Simulation summary

rhombohedral PdIr(101̄1) slab [No. 166], d_slab = 9.4 Å | RPBE | work function Φ 4.8 eV